Calculated properties

r2SCAN gives YAgSb2 (P4/nmm) an Y 4d contribution to N(EF) in states per eV per Y atom of 0.21, an Ag 4d contribution to N(EF) in states per eV per Ag atom of 0.055, a Sb 5s contribution to N(EF) in states per eV per Sb atom of 0.026 and a Sb 5p contribution to N(EF) in states per eV per Sb atom of 0.35.
r2SCAN gives Au5Ga2Ge2 (C2/m) an Au 5d contribution to N(EF) in states per eV per Au atom of 0.11, a Ga 4s contribution to N(EF) in states per eV per Ga atom of 0.13, a Ga 4p contribution to N(EF) in states per eV per Ga atom of 0.38, a Ge 4s contribution to N(EF) in states per eV per Ge atom of 0.10 and a Ge 4p contribution to N(EF) in states per eV per Ge atom of 0.49.
r2SCAN gives Sc5Si2As (I4/mcm) a Sc 3d contribution to N(EF) in states per eV per Sc atom of 1.03, a Si 3p contribution to N(EF) in states per eV per Si atom of 0.17, an As 4s contribution to N(EF) in states per eV per As atom of 0.009 and an As 4p contribution to N(EF) in states per eV per As atom of 0.048.
r2SCAN gives Hf2ZrGa (P4/mmm) a Hf 5d contribution to N(EF) in states per eV per Hf atom of 0.74, a Zr 4d contribution to N(EF) in states per eV per Zr atom of 0.87, a Ga 4s contribution to N(EF) in states per eV per Ga atom of 0.019 and a Ga 4p contribution to N(EF) in states per eV per Ga atom of 0.23.
r2SCAN gives Ti3Pd2Si3 (Cmcm) a Ti 3d contribution to N(EF) in states per eV per Ti atom of 1.23, a Pd 4d contribution to N(EF) in states per eV per Pd atom of 0.21 and a Si 3p contribution to N(EF) in states per eV per Si atom of 0.17.
r2SCAN gives Y4MgCo (F-43m) an Y 4d contribution to N(EF) in states per eV per Y atom of 0.92 and a Co 3d contribution to N(EF) in states per eV per Co atom of 0.39.
r2SCAN predicts that hcp Eu (P63/mmc) has a Eu 5d contribution to N(EF) in states per eV per Eu atom of 0.99 and a Eu 4f contribution to N(EF) in states per eV per Eu atom of 0.38.
r2SCAN gives Ti2RuIr (P4/mmm) a Ti 3d contribution to N(EF) in states per eV per Ti atom of 0.77, a Ru 4d contribution to N(EF) in states per eV per Ru atom of 0.26 and an Ir 5d contribution to N(EF) in states per eV per Ir atom of 0.84.
r2SCAN gives SrMg7Ag5 (Imm2) a Sr 4d contribution to N(EF) in states per eV per Sr atom of 1.09 and an Ag 4d contribution to N(EF) in states per eV per Ag atom of 0.037.
r2SCAN+rVV10 gives BaLaRh (R-3m) a Ba 5d contribution to N(EF) in states per eV per Ba atom of 0.44, a La 5d contribution to N(EF) in states per eV per La atom of 0.57, a La 4f contribution to N(EF) in states per eV per La atom of 0.044 and a Rh 4d contribution to N(EF) in states per eV per Rh atom of 0.084.
r2SCAN+rVV10 gives ZrVTe4 (P2/m) a Zr 4d contribution to N(EF) in states per eV per Zr atom of 0.19, a V 3d contribution to N(EF) in states per eV per V atom of 0.77, a Te 5s contribution to N(EF) in states per eV per Te atom of 0.008 and a Te 5p contribution to N(EF) in states per eV per Te atom of 0.28.
r2SCAN predicts that ScZrFe2 (Fm-3m) has a Sc 3d contribution to N(EF) in states per eV per Sc atom of 0.40, a Zr 4d contribution to N(EF) in states per eV per Zr atom of 0.51 and a Fe 3d contribution to N(EF) in states per eV per Fe atom of 1.57.
r2SCAN gives Sr2ZnGa3 (Fmmm) a Sr 4d contribution to N(EF) in states per eV per Sr atom of 0.65, a Zn 3d contribution to N(EF) in states per eV per Zn atom of 0.012, a Ga 4s contribution to N(EF) in states per eV per Ga atom of 0.017 and a Ga 4p contribution to N(EF) in states per eV per Ga atom of 0.67.
r2SCAN predicts that Pd4Cu3Au (Pmma) has a Pd 4d contribution to N(EF) in states per eV per Pd atom of 0.65, a Cu 3d contribution to N(EF) in states per eV per Cu atom of 0.17 and an Au 5d contribution to N(EF) in states per eV per Au atom of 0.23.
r2SCAN gives Ca3Ag2Ge2 (Pbcm) a Ca 3d contribution to N(EF) in states per eV per Ca atom of 0.12, an Ag 4d contribution to N(EF) in states per eV per Ag atom of 0.028, a Ge 4s contribution to N(EF) in states per eV per Ge atom of 0.007 and a Ge 4p contribution to N(EF) in states per eV per Ge atom of 0.17.
r2SCAN predicts that Fe2Si (P-62m) has a Fe 3d contribution to N(EF) in states per eV per Fe atom of 0.55 and a Si 3p contribution to N(EF) in states per eV per Si atom of 0.095.